DFT results

rhombohedral Ba4N2HI (R-3m) (uniaxial [0001] strain of +1.5%) was studied in r2SCANh, where its calculated energy band gap equals 2.00 eV.
Within r2SCAN+D3(BJ), trigonal Ag2Ga2S3Te (P3m1) is found to have a calculated energy band gap of 0.00 eV.
Within DFT-HSE06, orthorhombic Y2ZnSb (Amm2) is found to have a calculated energy band gap of 0.00 eV.
Within TPSSh, Ga2Al2N3P (Cmm2) is found to have a calculated energy band gap of 0.69 eV.
cubic Sc3Si (Pm-3m) was studied in DFT-HSE06, where its calculated energy band gap equals 0.00 eV.
Experiment gives unstrained AgAlTe2 (chalcopyrite, I-42d) a band gap of 2.27 eV (direct). chalcopyrite AgAlTe2 ((110) in-plane biaxial strain of -1.6%) was studied in HISS+SOC, where its calculated energy band gap equals 2.31 eV.
In experiments on ZrAl3 (tetragonal, I4/mmm) at ambient pressure, the band gap is 0 eV (a metal, no gap). L12 ZrAl3 (Pm-3m) (under 6 GPa pressure) was studied in DFT-HSE06, where its calculated energy band gap equals 0.00 eV.
hexagonal TiCd2 (P6/mmm) was studied in DFT-HSE06, where its calculated energy band gap equals 0.00 eV.